DFT results

We ran HSE06-D3(BJ)//r²SCAN+rVV10 on the reaction O-H* + LaCp3 → O-La(C5H5)2* + CpH (first ligand exchange) on α-Al2O3(0001) hydroxylated to 15.3 bridging OH/nm² (calculated in a cell of 1.37 square nanometers) and found that its calculated gap between the highest occupied and lowest unoccupied levels of the unreacted thin slab (surface states included) is 5.65 eV, its vacuum-aligned highest occupied eigenvalue of the initial slab is -6.32 eV, its lowest unoccupied eigenvalue of the slab prior to the step (E_vac = 0) is -0.67 eV, its calculated HOMO–LUMO gap of the thin slab at the TS (including surface states) is 4.31 eV, its calculated E_gap (thin slab, incl. surface states, after reaction, any gas product removed) is 3.98 eV and its highest occupied orbital energy E_HOMO of the reacted slab (vacuum level at zero, any gaseous product desorbed) is -5.48 eV.

We ran PBE0-D3(BJ)//ωB97X-D3(BJ) on the gas-phase ion-pair formation e⁻ + GaCl2(NMe2) → GaCl2⁻ + NMe2⁺ (rearranged) + e⁻ (remark: not checked against measurements) and found that its 0 K thermochemical limit for the reaction is 5.91 eV.

When a free-standing 0.8 nm thick (100) film of AuAl2 [Fm-3m] (5 atomic layers, both faces Al-terminated, 300 K, current along [001]) is calculated with RPBE on rescaled r²SCAN geometries (remark: not checked against measurements), the G_ball/W (ΔEF = -0.2 eV) is 9.35 G₀/nm, the G_ball/W (ΔEF = -0.1 eV) is 10.1 G₀/nm, the G_ball/W (ΔEF = +0.1 eV) is 10.1 G₀/nm and the G_ball/W (ΔEF = +0.2 eV) is 9.84 G₀/nm.

When a C atom (bonded to 3 H and Al) of intact adsorbed AlMe2(OiPr) on bare NiSi(010), in the setting Pnma, whose b is the shortest axis (coverage 0.44 per nm²) is calculated with r²SCAN ΔSCF on r²SCAN+rVV10 geometries (remark: not checked against measurements; the thin slab distorts; the surface is metastable, as it has a lower form; at best metastable, as a reacted form is lower), the core-level C 1s binding-energy shift (relative to C bonded to 3 H and Al in gaseous AlMe2(OiPr), 1.95 Å from its heavy neighbour, after adding the adsorbate-free surface's work function) is -1.47 eV, the initial-state part of the C 1s shift (relative to C bonded to 3 H and Al in gaseous AlMe2(OiPr), 1.95 Å from its heavy neighbour, after adding the adsorbate-free surface's work function) is 0.39 eV and the final-state (screening) part of the C 1s shift (relative to C bonded to 3 H and Al in gaseous AlMe2(OiPr), 1.95 Å from its heavy neighbour, after adding the adsorbate-free surface's work function) is -1.86 eV.

When zinc-blende-type GaN alloyed with Ca and Sn at cation fractions of 8.33% and 8.33%, respectively (no applied stress, one SQS realization with cell contents Ga40Ca4Sn4N48) is calculated with r²SCAN+rVV10, the effective coordination number of Ga is 4.0, the d_mean(Ga), bond length is 1.954 Å, the effective coordination number of Sn is 4.0, the d_mean(Sn), bond length is 2.058 Å, the effective coordination number of Ca is 4.0 and the d_mean(Ca), bond length is 2.251 Å.

We ran LDA on polar Pca2₁ ZrO2 with cation-site La and anion-site Cl fractions of 3.12% and 1.56% respectively (zero stress, one Zr31LaO63Cl SQS supercell, coherent switching path through the t-phase) (remark: the same calculation in r2SCAN+rVV10 missed its lab check; real films switch at far lower fields) and found that its Ec (intrinsic, max. path slope, forward) is 11.2 MV/cm and its backward intrinsic coercive field (maximum-slope estimate from the switching path) is 10.7 MV/cm.

We ran r²SCAN on a substitutional vanadium impurity at the zinc site in ordered ZnSe0.25S0.75 [P-43m] (ordered phase of the alloy) and found that its Bader charge of the V atom in charge state +1 is 1.52 e and its Bader charge of the V atom in charge state 0 is 1.30 e.

When a Ga atom (bonded to 4 O; to 5 O without the defect; 1.65 Å from the defect) at an O vacancy (charge 0; the missing O was bonded to 3 Ga; nearest metals Ga at 1.6 Å, Ga at 1.7 Å, Ga at 2.1 Å, Zn at 2.8 Å and Ga at 3.0 Å) in amorphous Ga-Zn oxide (Ga:Zn = 5:1) is calculated with HSE06 on r²SCAN geometries (remark: such values missed their lab check; a learned potential made the glass), the ⁷¹Ga QCC (C_Q) is 23.4 MHz.